DFT results

[r2SCAN-D4//ωB97X-D3(BJ)] gaseous GeCl3(NiPr2), name: trichloro(diisopropylamino)germane (remark: not checked against measurements; the ion is at best metastable): adiabatic ionization energy (AIE) = 7.82 eV
[ωB97M-V//ωB97X-D3(BJ)] gaseous PMe(NEtMe), name: (ethylmethylamido)(methyl)phosphorus (remark: not checked against measurements): adiabatic ionization energy (AIE) = 6.05 eV
[ωB97M-V//ωB97X-D3(BJ)] gaseous Cr(CO)5(OH2), name: aquapentacarbonylchromium (remark: not checked against measurements; far from the other functionals; the double hybrid and the other functionals disagree): adiabatic ionization energy (AIE) = 6.80 eV
[PBE0-D3(BJ)//ωB97X-D3(BJ)] gaseous VCl3(NiPr2), name: trichloro(diisopropylamido)vanadium (remark: not checked against measurements; the double hybrid and the other functionals disagree; the ion is at best metastable): adiabatic ionization energy (AIE) = 8.05 eV
[ωB97M-V//ωB97X-D3(BJ)] gaseous Zn(NMe2), name: (dimethylamido)zinc (remark: not checked against measurements; the ion is at best metastable): adiabatic ionization energy (AIE) = 7.27 eV
[ωB97M-V//ωB97X-D3(BJ)] gaseous WCl4(thf), name: tetrachloro(tetrahydrofuran)tungsten (remark: not checked against measurements): adiabatic ionization energy (AIE) = 7.42 eV